DFT results

Compound	Symmetry	Theory	Result
NiMnTeO6	P4_2nm, #102	r2SCAN+U	principal EFG component Vzz at the Ni site 0.65 ×10²¹ V/m²; Ni-site field-gradient asymmetry parameter 0.99; magnitude of the Ni quadrupole coupling constant 2.54 MHz; max. NQR freq. (Ni) 1.46 MHz; principal EFG component Vzz at the Mn site -0.89 ×10²¹ V/m²; Mn-site field-gradient asymmetry parameter 0.09
Ba4FeNbO8	P21/c	r2SCAN+U	principal EFG component Vzz at the Fe site -5.15 ×10²¹ V/m²; Fe-site field-gradient asymmetry parameter 0.89; principal EFG component Vzz at the Nb site 2.68 ×10²¹ V/m²; Nb-site field-gradient asymmetry parameter 0.80; magnitude of the Nb quadrupole coupling constant 20.7 MHz; max. NQR freq. (Nb) 3.27 MHz
Pt3AlB	R-3c	r2SCAN	principal EFG component Vzz at the Al site 2.64 ×10²¹ V/m²; Al-site field-gradient asymmetry parameter 0.00; magnitude of the Al quadrupole coupling constant 9.36 MHz; max. NQR freq. (Al) 2.81 MHz; principal EFG component Vzz at the B site 1.20 ×10²¹ V/m²; B-site field-gradient asymmetry parameter 0.00
GdSbBr6	C2, #5	r2SCAN+rVV10	principal EFG component Vzz at the Gd site 2.37 ×10²¹ V/m²; Gd-site field-gradient asymmetry parameter 0.20; magnitude of the Gd quadrupole coupling constant 72.9 MHz; max. NQR freq. (Gd) 36.7 MHz; principal EFG component Vzz at the Sb site -0.44 ×10²¹ V/m²; Sb-site field-gradient asymmetry parameter 0.46
Ca5PoSe4	I4/m, #87	r2SCAN+rVV10	principal EFG component Vzz at the Po site -6.75 ×10²¹ V/m²; Po-site field-gradient asymmetry parameter 0.00; principal EFG component Vzz at the Se site -1.73 ×10²¹ V/m²; Se-site field-gradient asymmetry parameter 0.10
C10H10N6O	C2/c, #15	r2SCAN+rVV10	principal EFG component Vzz at the O site -13.8 ×10²¹ V/m²; O-site field-gradient asymmetry parameter 0.81; magnitude of the O quadrupole coupling constant 8.53 MHz; max. NQR freq. (O) 2.33 MHz
AuInS2	R-3m, #166	r2SCAN	principal EFG component Vzz at the In site 2.18 ×10²¹ V/m²; In-site field-gradient asymmetry parameter 0.00; magnitude of the In quadrupole coupling constant 40.7 MHz; max. NQR freq. (In) 6.78 MHz; principal EFG component Vzz at the S site 4.25 ×10²¹ V/m²; S-site field-gradient asymmetry parameter 0.00
Ba3CoO5	I4/mcm, #140	r2SCAN+U	principal EFG component Vzz at the Co site -2.33 ×10²¹ V/m²; Co-site field-gradient asymmetry parameter 0.00; magnitude of the Co quadrupole coupling constant 23.7 MHz; max. NQR freq. (Co) 5.08 MHz
AgAlP2S6	Fdd2, #43	r2SCAN	principal EFG component Vzz at the Ag site -2.82 ×10²¹ V/m²; Ag-site field-gradient asymmetry parameter 0.35; principal EFG component Vzz at the Al site -0.25 ×10²¹ V/m²; Al-site field-gradient asymmetry parameter 0.19; magnitude of the Al quadrupole coupling constant 0.877 MHz; max. NQR freq. (Al) 0.261 MHz
BaAgScF6	P-31c, #163	r2SCAN	principal EFG component Vzz at the Sc site 0.27 ×10²¹ V/m²; Sc-site field-gradient asymmetry parameter 0.00; magnitude of the Sc quadrupole coupling constant 1.45 MHz; max. NQR freq. (Sc) 0.311 MHz; principal EFG component Vzz at the F site -2.83 ×10²¹ V/m²; F-site field-gradient asymmetry parameter 0.26
BaLa3In4	Pmma, #51	r2SCAN	principal EFG component Vzz at the Ba site -6.87 ×10²¹ V/m²; Ba-site field-gradient asymmetry parameter 0.45; magnitude of the Ba quadrupole coupling constant 39.2 MHz; max. NQR freq. (Ba) 20.2 MHz
Ba2Ga2Al	C2/m, #12	r2SCAN	principal EFG component Vzz at the Al site -0.90 ×10²¹ V/m²; Al-site field-gradient asymmetry parameter 0.65; magnitude of the Al quadrupole coupling constant 3.21 MHz; max. NQR freq. (Al) 0.899 MHz